| formula | space group | system | functional | result |
|---|---|---|---|---|
| ordered InZrSe₁.₅S₁.₅ | Pm | +1% biaxial strain in the (001) plane | HSE06 | average DOS within approximately ±0.2 eV of the Fermi level 0.427 states/eV per atom; strain energy 1.259 meV atom⁻¹; average in-plane stress (tensile positive) 0.806 GPa |
| Sc2FeZn4Ge2 | I4/mmm | - | HISS | average DOS within approximately ±0.2 eV of the Fermi level 0.232 states/eV per atom; spin polarization near the Fermi level -7.50 %; maximum local spin moment 2.980 μB |